Simulation summary

compound & system & functional & remark & result \\
\hline
a-SiO2 surface, OH coverage 4.1 nm⁻² & reaction O-H* + O-SiH2Me* → (O)2SiHMe* + H2 (later ligand exchange; following O-H* + SiH3Me → O-SiH2Me* + H2; the grafted Si is bonded to one O of the surface), 1.45 nm² supercell & transition-state theory on r²SCAN+rVV10 & this method missed its lab check on barriers; one patch of a glass that a learned potential made & log10(k/s⁻¹) at 100 °C -3.6; log10(k/s⁻¹) at 200 °C -0.4; log10(k/s⁻¹) at 300 °C 1.7; log10(k/s⁻¹) at 400 °C 3.2 \\
(0001) surface of β-Si3N4 covered with NH2 (6.0 nm⁻²) and NH (6.0 nm⁻²) & reaction N-H* + Nb(OEt)5 → N-Nb(OEt)4* + EtOH (first ligand exchange), cell area 1.50 nm² & transition-state theory on rev-vdW-DF2//r²SCAN+rVV10 & r2SCAN+rVV10 missed its lab check on barriers; the products lie above the transition state & log10(k/s⁻¹) from the adsorbed state at 100 °C 3.5; log10(k/s⁻¹) from the adsorbed state at 200 °C 5.5; log10(k/s⁻¹) from the adsorbed state at 300 °C 6.8; log10(k/s⁻¹) from the adsorbed state at 400 °C 7.7 \\
Ge(100)-(2×1), with one OH and one H on each dimer, and every OH on the same side of the row & etch step (*Ge)2(*GeH)Ge(OH) + HF(g) + H2O(g) → (*Ge)(*GeH)GeF(OH) + *GeH + H2O(g) (HF breaking the Ge-Ge back bond, with H2O as the proton's relay), at the Ge that starts bonded to O at 1.80, Ge at 2.44, Ge at 2.45 and Ge at 2.52 Å, whose 2.44 Å bond breaks, 1.28 nm² cell & transition-state theory on HSE06-D3(BJ)//r²SCAN+rVV10 with a ωB97M-V cluster correction & r2SCAN+rVV10 missed its lab check on barriers; a higher saddle may lie on the way & log10(k/s⁻¹) for barrier crossing from the adsorbed state at 25 °C -24.2; log10(k/s⁻¹) for barrier crossing from the adsorbed state at 250 °C -8.4; log10(k/s⁻¹) for barrier crossing from the adsorbed state at 600 °C 0.1 \\